Calculated properties

Calculations on tantala (space group C2/m) with MS2 yield a formation energy of -2.8 eV per atom. In experiments on Ta2O5 (phase not stated), the formation enthalpy is -2020 kJ/mol. With GGA-PBEsol, we obtain for Co3Ni2Ag (space group P-6m2) an elastic constant C13 of 116.9 GPa, an elastic constant C33 of 346.7 GPa, an elastic constant C44 of 57.07 GPa, a largest spin moment on one atom of 1.740 μB, a Poisson's ratio (Hill average) of 0.327 and a longitudinal speed of sound in a polycrystal of 5.620 km/s. With MACE-MPA-0+D3(BJ) (machine-learned potential), we obtain for the (001) surface of KLiCu2Cl4 (space group I222) (16.0 Å film) a surface energy of 0.2 J/m². Calculations on a 2D sheet of InSbS (space group C2/m) (1L) with r2SCAN+D3(BJ) yield an ionization potential of 5.6 eV.